Computed values

We ran PBEsol on MgAg2GeS4 (I-4) and found that its elastic Debye temperature is 242.9 K.
When HfTi₂Pt₄Bi₄ (#121) is calculated with PBEsol, the hole mass (harmonic mean over directions) is 0.636 m_e, the shear modulus (Hill average) is 38.03 GPa, the Young's modulus (Hill average) is 102.8 GPa, the elastic constant C11 is 158.9 GPa and the elastic constant C12 is 98.74 GPa.